Computed values

orthorhombic PtNi<sub>3</sub> (space group Cmmm) by revTPSS -> electronic density of states near the Fermi level (within about 0.4 eV) 1.330 states/eV per atom, spin polarization near E<sub>F</sub> -57.66 %, maximum atom-resolved spin moment 0.784 μ_B
Sn3SiGe4 (space group P-43m), Sb substituting for Sn, 1 in 12 by r2SCAN+rVV10 (remark: doubtful) -> electronic density of states near the Fermi level (within about 0.4 eV) 0.143 states/eV per atom
rhombohedral Co<sub>3</sub>PdSi<sub>4</sub> (space group R3), neutral antisite palladium on the silicon sublattice (PdSi) (next to 6 Co, 1 Pd and 6 Si), 32-atom cell by r²SCAN (remark: doubtful: the average over energy may be far from the value at the Fermi level itself, and can even change the other way) -> electronic density of states near the Fermi level (within about 0.4 eV) 0.348 states/eV per atom
monoclinic Ge<sub>3</sub>Bi<sub>2</sub>Te<sub>6</sub> (space group Cm), neutral vacant tellurium site (VTe) (site 2 of 6), 33-atom cell by rVV10 -> electronic density of states near the Fermi level (within about 0.4 eV) 0.355 states/eV per atom
cubic MnNi<sub>2</sub>Al (space group Fm-3m) by GGA-PBEsol -> electronic density of states near the Fermi level (within about 0.4 eV) 0.674 states/eV per atom, spin polarization near E<sub>F</sub> -31.86 %, maximum atom-resolved spin moment 3.190 μ_B
CuPt-ordered In<sub>2</sub>AsSb (space group R3m), substitutional tellurium impurity at the antimony site (TeSb), 1 in 7 by GGA-PBEsol -> electronic density of states near the Fermi level (within about 0.4 eV) 0.116 states/eV per atom
monoclinic HfWO<sub>5</sub> (space group Pm), substitutional nitrogen impurity at the oxygen site (NO) (site 4 of 5), 5% N by GGA-PBEsol -> electronic density of states near the Fermi level (within about 0.4 eV) 0.133 states/eV per atom
Zr3Ag (space group Pm-3m), neutral O interstitial, 32-atom cell by GGA-PBE -> electronic density of states near the Fermi level (within about 0.4 eV) 1.141 states/eV per atom
tetragonal Ta<sub>2</sub>Si (space group I4/mcm) by r²SCAN -> electronic density of states near the Fermi level (within about 0.4 eV) 0.542 states/eV per atom
trigonal SnSi<sub>2</sub>Ge<sub>3</sub> (space group P3m1), substitutional arsenic impurity at the germanium site (AsGe) (next to 4 Si), 1 in 12 by GGA-PBEsol -> electronic density of states near the Fermi level (within about 0.4 eV) 0.165 states/eV per atom
hexagonal MoNbS<sub>4</sub> (space group P-6m2), neutral vacant molybdenum site (VMo), under -1.2% of biaxial strain in the (0001) plane, 24-atom cell by PBE+D3(BJ) -> electronic density of states near the Fermi level (within about 0.4 eV) 0.700 states/eV per atom
hexagonal TaV<sub>2</sub>N<sub>3</sub> (space group P-6m2) by GGA-PBEsol -> electronic density of states near the Fermi level (within about 0.4 eV) 0.169 states/eV per atom